amorphous Ga-Zn-O with Ga:Zn = 1:5, Zn atom (bonded to 4 O; 2.72 Å from the defect) at an O vacancy (charge 0; the missing O was bonded to 1 Ga and 3 Zn; nearest metals Ga at 1.5 Å, Zn at 1.6 Å, Zn at 2.7 Å, Zn at 2.8 Å and Zn at 3.1 Å) by LAK on r2SCAN geometries (remark: such values missed their lab check; a learned potential made the glass) => ⁶⁷Zn quadrupolar coupling constant C_Q 37.3 MHz
amorphous In-Ga-Zn oxide (In:Ga:Zn = 1:1:2), Zn atom (bonded to 4 O; 3.30 Å from the defect) at an O vacancy (charge 0; the missing O was bonded to 1 Ga and 2 Zn; nearest metals Zn at 1.6 Å, Ga at 1.6 Å, Zn at 2.1 Å, Zn at 3.3 Å and Ga at 3.3 Å) by HSE06 on r2SCAN geometries (remark: such values missed their lab check; a learned potential made the glass; includes a lasting rearrangement of the glass) => ⁶⁷Zn quadrupolar coupling constant C_Q 21.3 MHz
amorphous In-Zn-O with In:Zn = 1:2, Zn atom (bonded to 4 O; to 5 O without the defect; 3.35 Å from the defect) at interstitial H (charge -1; as a hydroxyl; nearest metals Zn at 2.5 Å, Zn at 2.7 Å, In at 2.8 Å, Zn at 2.8 Å and In at 3.1 Å) by r2SCAN (remark: such values missed their lab check; a learned potential made the glass; it may ionize in a larger cell; metals trap two of the electrons, and in HSE06 such forms are almost never as stable as charge +1; includes a lasting rearrangement of the glass) => ⁶⁷Zn quadrupolar coupling constant C_Q 24.7 MHz, η (EFG) 0.79
amorphous Ga-Zn-O with Ga:Zn = 1:1, Zn atom (bonded to 4 O; to 5 O without the defect; 2.75 Å from the defect) at an O vacancy (charge +2; the missing O was bonded to 1 Ga and 3 Zn; nearest metals Ga at 2.1 Å, Zn at 2.7 Å, Zn at 2.8 Å, Zn at 2.9 Å and Ga at 3.2 Å) by HSE06 on r2SCAN geometries (remark: such values missed their lab check; a learned potential made the glass; includes a lasting rearrangement of the glass) => ⁶⁷Zn quadrupolar coupling constant C_Q 15.5 MHz